Calculated properties

With RPBE, we obtain for a Si dangling bond (backed by two Si and one Ge, a centre of the Pb family) near the interface of SiO2 on pseudomorphic Si0.75Ge0.25(001) with the in-plane lattice constant of Si (0.9 Å into the Si0.75Ge0.25 from interface 1, total charge 0, reaction: Si-H + H2S → Si-SH + H2) (remark: one path at one site in one model; the products have a lower arrangement; not checked against measurements) a FS energy vs. lone neutral passivated center and H2S(g) of 1.71 eV.